Computed values

## rock-salt RbF
PBEsol results
mean electronic relative permittivity: 2.143
long-wavelength refractive index (mean over directions): 1.464
birefringence (extraordinary less ordinary index): 0.000
measured: electronic permittivity = 1.93, refractive index = 1.346 (at 10000 nm)

## ordered Sn0.125Si0.375Ge0.5 (space group P-43m, No. 215)
PET-MAD-S 1.6 (machine-learned potential) results
volume: 23.1 Å³ per atom

## ordered Mg0.5Zn0.5O (space group R-3m, No. 166), Ga atom occupying a Zn lattice site, 1 of 7 replaced
PBEsol results
substitution energy: 1.18 eV

## PbSnSi3CGe4(010) surface (space group Cm, No. 8), film 5.8 angstroms in thickness
PBE results
work function: 4.48 eV

## ordered Hf0.4Zr0.6S2, As atom occupying a S lattice site (site 1 of 5) in a sheet, 5% As substitution
r2SCAN results
height between the outermost atoms: 3.146 Å
mean distance from the doped site to its 3 nearest neighbours: 2.710 Å
change in area per atom: -0.414 %

## Sc5Ta5Ge6 (space group Pm)
PBE results
energy of formation: -0.53 eV per atom

## GeSn2N4 (space group I-42d, No. 122)
SevenNet-l3i5 (machine-learned potential) results
shear modulus (Hill average): 63.78 GPa
Young's modulus (Hill average): 165.7 GPa
elastic constant C11: 208.3 GPa
elastic constant C12: 130.5 GPa
elastic constant C13: 89.77 GPa
elastic constant C33: 206.1 GPa

## ordered In0.25Ga0.75Se0.75S0.25 (space group P3m1, No. 156), I atom occupying a Se lattice site (site 1 of 3), 1 of 12 replaced
PET-OMat-S+D3(BJ) (machine-learned potential) results
substitution energy: 0.59 eV